DFT results

| formula | method | remark | q_Bader(ads) [e] | work-function difference between the surface with and without the adsorbate, one adsorbate per 1.25 nm² [eV] | highest harmonic vibrational frequency of the adsorbate [cm-1] |
|---|---|---|---|---|---|
| SiBr2N(CH3)2 adsorbed on Mo/Si-terminated tetragonal MoSi2(110) | rev-vdW-DF2 | some starts fell apart, so it may be short-lived | -0.42 | 0.14 | 3048 |